First-principles data

crystal	space group	case	theory	remark	result
Ta3W2Mo	P4/mmm	-	PBEsol+DMFT	-	largest screened d-shell local moment in the paramagnetic phase 0.070 μB; instantaneous d-shell moment (maximum over sites) 1.727 μB; mass enhancement m*/m 1.020
TiRh2	Pnma	(100) surface, 10.5 Å film	LDA	-	work function Φ 4.22 eV
orthorhombic CaAuZn2	Cmcm, #63	(001)-oriented surface, 10.2 Å thick layer	PBEsol	doubtful	density of electronic states g(E) within roughly 0.2 eV on either side of the Fermi level 0.486 states/eV per atom
cubic ordered Hf0.5Zr0.5Ni2	F-43m, #216	-	PBEsol	-	density of electronic states g(E) within roughly 0.4 eV on either side of the Fermi level 0.908 states/eV per atom